calcite-type SrCO$_3$ (R$\bar{3}$c)
functional: DFT-HSE06
calculated band gap: 6.6 eV

Fe$_2$Mg$_8$O$_{11}$ (C222)
functional: DFT-HSE06
calculated band gap: 3.3 eV

TaTiO$_3$ (P1)
functional: r²SCAN+U
calculated band gap: 0.8 eV

Fe$_{17}$Mn$_6$O$_{32}$ (C2/m)
functional: r²SCAN+U
calculated band gap: 0.3 eV